{"formula": "the gas-phase dissociation La(SH) → La + SH", "xc": "r2SCAN-D4//ωB97X-D3(BJ)", "remark": "not checked against measurements; an atom's spin-orbit lowering may be too small", "bond dissociation energy (BDE) at 0 K [eV]": 3.78}